According to PET-OMat-S (machine-learned potential), tetragonal TiHf2Mg2 in I4/mmm has a B0 of 65 GPa.
According to rVV10, HfZrTaS6 in Cm has a B0 of 42 GPa.
According to MACE-MPA-0 (machine-learned potential), hexagonal Fe3PuB2 in P6/mmm has a B0 of 229 GPa.
According to r2SCAN, Pd2Ag in I4/mmm has a B0 of 155 GPa.
At the HSE06 level, tetragonal Pd4Lu in I4/m shows a B0 of 140 GPa.
At the r2SCAN level, tetragonal LiPd8 in I4/mmm (at the lattice parameters of Pd8Cu) shows a B0 of 163 GPa.
At the r2SCAN level, full-Heusler Fe2TiSi shows a B0 of 252 GPa.
According to PBEsol, tetragonal AgCo2Ru2 in I4mm (at the lattice parameters of Ru2Co2Cu) has a B0 of 352 GPa.
According to r2SCAN, hexagonal AlTaHf in P63/mmc has a B0 of 152 GPa.
At the PET-MAD-S 1.6 (machine-learned potential) level, cubic YB12 (yttrium dodecaboride) in Fm-3m shows a B0 of 204 GPa.
According to MACE-MPA-0 (machine-learned potential), orthorhombic Al2SiO5 in Cmcm has a B0 of 222 GPa. When Al2SiO5 (phase not stated) is measured, the bulk modulus is 156 GPa.
According to SevenNet-0+D3(BJ) (machine-learned potential), C6H4BClF3AsO2 in C2/c has a B0 of 11 GPa.
At the WC level, spinel cadmium gallate (at a pressure of 4 GPa) shows a B0 of 185 GPa.
According to PET-OMat-S (machine-learned potential), tetragonal Ga4PdSc5 in P4/mmm has a B0 of 82 GPa.
At the PET-OMAD-S (machine-learned potential) level, rhombohedral BiBa2Cl in R-3m shows a B0 of 18 GPa.
According to PBEsol, rhombohedral InTiCl6 in R-3 has a B0 of 25 GPa.
At the PET-OMat-S (machine-learned potential) level, tetragonal Ag2Nb5 in I4/mmm shows a B0 of 139 GPa.
At the PBEsol level, trigonal Mg3Hg3SSe5 in P3m1 shows a B0 of 50 GPa.
According to PET-MAD-S 1.6 (machine-learned potential), LaAu3Al2 in P6/mmm has a B0 of 92 GPa.
At the SevenNet-l3i5 (machine-learned potential) level, rhombohedral Cu3PtRh3 in R3m shows a B0 of 213 GPa.
According to PBEsol, PrAg2In in Fm-3m (remark: not the ground state) has a B0 of 78 GPa.
According to r2SCAN, Cs2CaZn2S4 in C2/m has a B0 of 32 GPa.
According to HSE06, tetragonal GeCO4 in I-4 has a B0 of 66 GPa.
According to r2SCAN, rhombohedral InRu4Nb3 in R-3m has a B0 of 225 GPa.
According to MACE-MPA-0 (machine-learned potential), cubic CuCo4Ti in F-43m (at the lattice parameters of TiCo4Pt) has a B0 of 165 GPa.
At the MACE-MPA-0 (machine-learned potential) level, orthorhombic LaGeNO2 in Pmma shows a B0 of 165 GPa.
According to MACE-MPA-0 (machine-learned potential), tetragonal InFe2Ti in P4/mmm has a B0 of 128 GPa.
According to r²SCAN+rVV10, GaBNP in C2/m has a B0 of 80 GPa.
At the SevenNet-l3i5 (machine-learned potential) level, Li3AcAs2 in P-3m1 shows a B0 of 44 GPa.
At the HSE06 level, monoclinic Na2H2Te in C2/c shows a B0 of 20 GPa.
According to PBEsol, Ni7Cu2 in P-62m has a B0 of 211 GPa.
At the rVV10 level, C10Br8N2 in P21/c shows a B0 of 13 GPa.